Task: estimate the DFT-HSE06 result for the (110) surface of CuZnBi (F-43m) (8.7 Å film) (remark: doubtful: it includes the strain energy of another functional's geometry).
Answer: surface energy per unit area 0.36 J/m²

Q: What does r2SCAN+D3(BJ)-ATM give for a neutral missing Zn atom in SnZnGe2O6 (R3) (40-atom host supercell, chemical potentials taken from the elemental phases) (remark: doubtful: it includes the strain energy of another functional's geometry)?
A: The energy of formation is 0.53 eV.

Q: What does PET-OMat-S (machine-learned potential) give for ordered Zr0.5Ti1.5CoNiGe2 (Pm)?
A: The cell volume per atom is 14.4 Å³ per atom.

Task: estimate the r2SCAN+rVV10 result for a (001) slab of ScHfNi (Pnma) (film thickness 3.8 Å).
Answer: calculated band gap 0.00 eV

Task: estimate the DFT-PBEsol result for a (101) thin film of Lu2BiO2 (about 7 Å thick, orientation given in the ordered crystal's axes, with yttrium in place of the outermost lutetium) (remark: doubtful).
Answer: work function 2.63 eV

Q: What does DFT-HSE06 give for ordered Ta0.5Nb0.5W (P4mm)?
A: The DOS within ~0.4 eV of EF is 0.580 states/eV per atom.

Q: What does DFT-PBEsol give for a (11-20) slab of BaRhBiO6 (P312) (film thickness 10.8 Å)?
A: The ionization potential (IP) is 5.96 eV.

Task: estimate the DFT-HSE06 result for the (100) surface of BaMnRhP2 (I-4m2) (5.9 Å film).
Answer: net spin moment 0.66 μ_B/atom

Task: estimate the DFT-HSE06 result for ZrUS2Se2 (Pmn21).
Answer: net spin moment 0.33 μ_B/atom

Task: estimate the DFT-HSE06 result for As substituting for Te (next to 1 Cd, 2 Mg and 1 Zn) in MgCdZn2Te4 (Pm) (6.25% As) (remark: doubtful).
Answer: net spin magnetization integrated over the cell 1 Bohr magnetons

Task: estimate the DFT-r2SCAN result for HfNb2Sn (P21/m).
Answer: minimum atomic pair distance r_min 2.834 Å

Task: estimate the DFT-r2SCAN result for a neutral As self-interstitial in SrSbAsO6 (P312) (27 atoms per supercell).
Answer: net spin magnetization integrated over the cell 1 Bohr magnetons and largest local spin magnetic moment μ_spin 0.147 Bohr magnetons

Q: What does DFT (LDA) give for a neutral S self-interstitial in TaW3S7Te (P3m1) (36 atoms per supercell) (remark: doubtful: the cells may differ in a second way, such as a distortion that only some of them made, so their differences needn't come from the stated change)?
A: The DOS within ~0.4 eV of EF is 0.223 states/eV per atom.

Q: What does r2SCAN0 give for Ru replacing Si in tetragonal silicon disulfide (I-42d) (1-in-8 replacement) (remark: doubtful)?
A: The calculated largest spacing between adjacent energy levels near the Fermi level is 2.448 eV.

Task: estimate the DFT-PBEsol result for HfTiSi (Pnma).
Answer: calculated band gap 0.00 eV

Task: estimate the DFT-PBEsol result for Fe replacing Ge in CaIrO3-type magnesium metagermanate (1-in-6 replacement).
Answer: net spin magnetization integrated over the cell 2 Bohr magnetons and largest local spin magnetic moment μ_spin 1.590 Bohr magnetons